PBEsol on HSE06 geometries run on monoclinic ZrO2 [P21/c], Al on Zr's site next to interstitial H, charge -1, spin 1/2, about C1 symmetry, nucleus: Zr with 7 O at 2.08 to 2.41 Å, with the most spin (remark: hardly checked against measurements for such a metal; this charge is never the stable one; the orbital term is left out, and may be large; the isotropic part lacks core polarization) finished: axial hyperfine parameter b of ⁹¹Zr (defined by A∥ = a + 2b) = -8.13 MHz
DD-PBE0 on HSE06 geometries run on ordered Hf0.5Zr0.5O2 [Pc, monoclinic], nitrogen–nitrogen defect pair (N_O–N_O), polar orthorhombic phase, Hf and Zr in alternate (001) planes, charge +1, spin 1/2, on the O site with 1 Hf and 2 Zr at a mean 2.11 Å and the O site with 1 Hf and 2 Zr at a mean 2.11 Å, about C1 symmetry, nucleus: Zr with 6 O at 2.11 to 2.34 Å and 1 N at 2.19 Å, 3.03 Å from the atom with the most spin (remark: the isotropic part lacks core polarization) finished: axial hyperfine parameter b of ⁹¹Zr (defined by A∥ = a + 2b) = -8.01 MHz